Q: What does r²SCAN+rVV10 give for one CH4 molecule in ordinary-density a-SiO2 constructed with a bond-switching algorithm (guest at the saddle point in one glass model's migration bottleneck, inside a ring with 7 Si and 7 O members, centred 2.22 Å from the nearest atom before gas insertion, tightest contact H to O 2.11 Å) (remark: the glass is a bond-switching model)?
A: The 7th highest harmonic normal-mode frequency of the gas species with the glass network fixed is 1390 cm-1, the 8th highest harmonic normal-mode frequency of the gas species with the glass network fixed is 1350 cm-1, the 9th highest harmonic normal-mode frequency of the gas species with the glass network fixed is 1340 cm-1, the 10th highest harmonic normal-mode frequency of the gas species with the glass network fixed is 600 cm-1, the 11th highest harmonic normal-mode frequency of the gas species with the glass network fixed is 500 cm-1 and the 12th highest harmonic normal-mode frequency of the gas species with the glass network fixed is 400 cm-1.